## intermetallic Zr$_4$AuIn$_3$ (space group P4/mmm, no. 123)
r2SCAN results
density ρ: 8.83 g/cm3
energy relative to the most stable decomposition products: 9 meV atom⁻¹
E$_{coh}$ per atom: 4.63 eV/atom
density of states at the Fermi energy: 0.57 per eV per atom